{"compound": "cubic scandium nitride", "measured": "density = 4.21 g/cm³ (B1), a = 4.501 Å (rock-salt, relaxed)", "method": "PBE", "volumetric mass density [g/cm³]": 4.266, "average nearest-neighbor distance [Å]": 2.256, "a-axis lattice constant [Å]": 4.511, "mean distance between the scandium site and the 6 closest atoms [Å]": 2.256}
{"compound": "monoclinic Cu3GeO4", "space_group": "No. 8", "method": "rVV10", "volumetric mass density [g/cm³]": 5.838, "average nearest-neighbor distance [Å]": 1.951, "a-axis lattice constant [Å]": 5.329, "lattice constant b [Å]": 3.856, "c-axis length [Å]": 9.382, "β (conventional cell) [deg]": 105.0}
{"compound": "AgHF2", "space_group": "R-3m", "system": "at 12 GPa", "method": "PBEsol", "volumetric mass density [g/cm³]": 6.207, "average nearest-neighbor distance [Å]": 1.435, "minimum distance from F to its nearest neighbors [Å]": 1.124, "largest F–ligand distance in the first coordination shell [Å]": 1.124, "change in cell volume [%]": -29.45}
{"compound": "trigonal YGa4AlN6", "space_group": "No. 156", "method": "PBE", "volumetric mass density [g/cm³]": 5.269, "average nearest-neighbor distance [Å]": 1.980, "a-axis lattice constant [Å]": 3.284, "c-axis length [Å]": 16.15, "mean distance between the yttrium site and the 4 closest atoms [Å]": 2.183}
{"compound": "monoclinic TiSi2N4", "space_group": "No. 9", "method": "PBE", "volumetric mass density [g/cm³]": 3.566, "average nearest-neighbor distance [Å]": 1.762, "a-axis lattice constant [Å]": 6.505, "lattice constant b [Å]": 9.558, "c-axis length [Å]": 5.730, "β (conventional cell) [deg]": 123.2}
{"compound": "rhombohedral Sn2CGe", "space_group": "No. 160", "method": "PBE", "volumetric mass density [g/cm³]": 5.882, "average nearest-neighbor distance [Å]": 2.344, "a-axis lattice constant [Å]": 3.960, "c-axis length [Å]": 20.09, "mean distance between the Sn site and its first-shell neighbors [Å]": 2.331}
{"compound": "trigonal Ti2Si3C3Sn2", "space_group": "No. 156", "method": "rev-vdW-DF2", "volumetric mass density [g/cm³]": 4.875, "average nearest-neighbor distance [Å]": 2.112, "a-axis lattice constant [Å]": 3.150, "c-axis length [Å]": 17.97, "mean distance between the Ti site and its first-shell neighbors [Å]": 2.938}
{"compound": "SrCoSO2", "space_group": "P4/mmm", "method": "LDA", "volumetric mass density [g/cm³]": 5.277, "average nearest-neighbor distance [Å]": 2.149, "a-axis lattice constant [Å]": 3.863, "c-axis length [Å]": 4.442, "mean distance between the cobalt site and the 4 closest atoms [Å]": 1.931}